DFT results

(001)-oriented BaAgI₃ surface (space group C2/m, #12), d_slab = 20.3 Å / r²SCAN / calculated energy gap 3.28 eV
YAgSTe (space group P2₁, #4) / GGA-PBEsol / effective mass of electrons 0.40 mₑ
Zr3Nb2CN4 (space group Cm), Ti substituting for Nb (next to 3 C and 3 N), 1 in 6 / GGA-PBEsol / average DOS within approximately ±0.4 eV of the Fermi level 0.345 states/eV per atom
(001)-oriented Hf₄NbN₅ surface (space group I4/m, #87), d_slab = 4.5 Å / GGA-PBEsol / electron work function 2.90 eV
Mo5RuPtAl (space group Pmm2), Ag substituting for Pt, 1 in 4 / r²SCAN+rVV10 / average DOS within approximately ±0.4 eV of the Fermi level 0.576 states/eV per atom
TaMo2CN2 (space group P-6m2) / r²SCAN / cell volume per atom 10.4 Å³/atom
(101̄0)-oriented La₃Pt₂CuIn₃ surface (space group P6̄2m, #189), d_slab = 13.3 Å / r²SCAN / electron work function 2.74 eV
AuCoO₂ (space group P6₃/mmc, #194), neutral H in an interstitial position (Hᵢ), 32-atom supercell / SG4 / calculated energy of the lowest unoccupied state relative to the highest occupied state 0.000 eV
(001)-oriented Co₄InO₈ surface (space group F4̄3m, #216), d_slab = 4.1 Å / HSE12 (remark: doubtful: this k-mesh is coarse for a metal) / E_vac − E_VBM 7.73 eV
(001)-oriented BaCdS₂ surface (space group Pnma, #62), d_slab = 13.8 Å / HISS / E_vac − E_VBM 6.84 eV
Sb₆S₂Te₇ (space group C2/m, #12), P substituting for Te (P(Te)) (site 2 of 4), 1 in every 21 substituted / HSE / calculated energy of the lowest unoccupied state relative to the highest occupied state 0.000 eV
ScIn₃S₆ (space group P2₁/m, #11) / GGA-PBEsol (remark: without LO-TO splitting) / top zone-centre optical mode 347 cm⁻¹
(110)-oriented Zr₂PdGa surface (space group P4/mmm, #123), d_slab = 8.5 Å / WC / average DOS within approximately ±0.2 eV of the Fermi level 1.097 states/eV per atom
Cu₂Ti₃O₈ (space group C2/m, #12), neutral Li in an interstitial position (Liᵢ), 26-atom supercell / WC (remark: not the ground state) / calculated energy of the lowest unoccupied state relative to the highest occupied state 0.000 eV
antimony telluroiodide (SbTeI) (space group C2/m, #12), S substituting for Te (S(Te)), 1 in every 12 substituted / HISS / calculated largest spacing between adjacent energy levels near the Fermi level 1.442 eV / calculated energy of the lowest unoccupied state relative to the highest occupied state 1.442 eV; vs measured: undoped SbTeI (phase not stated): optical gap = 1.28 eV (in the basal plane, light polarised E perpendicular to c)
PtPd₂In (space group P4/mmm, #123) / PET-OMat-S (machine-learned potential) / second-order elastic constant C44 68.03 GPa / νH 0.373
(100)-oriented Ge₂Si₅ surface (space group C2/m, #12), H-terminated 15.7 Å slab / DFT-LDA / E_vac − E_VBM 4.71 eV
RuIr3 (space group R-3m), (11-20) surface, 6.7 Å film / r²SCAN / electron work function 4.57 eV
TaPt₃S₄Se₄ (space group P3m1, #156), neutral Pt vacancy (V(Pt)) (site 1 of 3), 36-atom supercell / DFT-LDA / average DOS within approximately ±0.4 eV of the Fermi level 0.441 states/eV per atom
Li₃ClI₂ (space group Imm2, #44) / evGW0@r²SCAN / calculated largest spacing between adjacent energy levels near the Fermi level 6.733 eV / calculated energy of the lowest unoccupied state relative to the highest occupied state 6.733 eV
Ca6MgGa (space group C2/m), Li substituting for Ga, 1 in 4 / GGA-PBEsol / cell parameter a 7.627 Å / lattice parameter b 7.631 Å / c lattice constant 10.08 Å / ⟨dNN⟩ (dopant site, 8-fold coordination) 3.416 Å / relative change in volume per atom 1.776 %
CrPt₄PdP (space group P4/mmm, #123), Ir substituting for Pt (Ir(Pt)), 1 in every 16 substituted / r²SCAN / substitution energy E_sub 0.37 eV
silicon disulfide (SiS₂) (space group C2/c, #15) / HSE06+D3(BJ) / calculated energy gap 3.77 eV
Zr₄ZnIn (space group C2/m, #12) / HISS / average DOS within approximately ±0.2 eV of the Fermi level 0.569 states/eV per atom
K₂NaFeO₃ (space group Cmme, #67) / optB88-vdW / maximum site-projected spin moment 3.636 μ_B
Sc₄TiIn₅ (space group P4/mmm, #123) / PET-OMat-S (machine-learned potential) / cell volume per atom 21.8 Å³/atom
MoInO₄ (space group P2₁/c, #14) / r²SCAN / mass per unit volume 6.306 g/cm^3 / avg. NN distance rNN 1.974 Å / cell parameter a 5.707 Å / lattice parameter b 4.777 Å / c lattice constant 5.678 Å / β (conventional cell) 110.8 °
Mn3B4 (space group Immm) / HISS / average DOS within approximately ±0.2 eV of the Fermi level 0.178 states/eV per atom / degree of spin polarisation around EF -4.63 % / maximum site-projected spin moment 3.437 μ_B; vs measured: ordered moment = 0.44 μB (powder, for Mn, Mn at 4(g) site, neutron diffraction)
Nb2CN (space group Cmc21), neutral N vacancy, 32-atom cell / HSE / average DOS within approximately ±0.4 eV of the Fermi level 0.413 states/eV per atom
(001)-oriented ZrNiGe surface (space group Pnma, #62), d_slab = 3.6 Å / HSE / average DOS within approximately ±0.2 eV of the Fermi level 0.595 states/eV per atom
Hf₃Zn₂ (space group P4/mmm, #123) / PET-MAD-S 1.6 (machine-learned potential) / cell volume per atom 18.6 Å³/atom
beta-sodium disulfide / GGA-PBEsol / second-order elastic constant C44 13.72 GPa / νH 0.262 / aggregate compressional wave velocity VP 4.774 km/s / transverse sound velocity vt of the polycrystalline aggregate 2.710 km/s / Debye temperature ΘD from the average sound velocity 322.3 K